Crystal, System, Theory, Remark, Initial-state In 1s binding-energy shift (relative to its element's mean in the defect-free film) [eV], Initial-state In 1s binding-energy shift (relative to the same atom without the defect) [eV]
"InGaZnO₄ (amorphous, low density, 4.75 g/cm³)", "In atom (bonded to 4 O; 2.54 Å from the defect) at interstitial H (charge +1; as a hydroxyl; nearest metals In at 2.5 Å, In at 2.5 Å, Zn at 2.6 Å, In at 2.7 Å and In at 2.7 Å)", r²SCAN, "not checked against measurements; a learned potential made the glass; without the cell's charged background, about 0.2 eV higher per unit of positive charge; with the core hole its sign may differ", 0.03, 0.41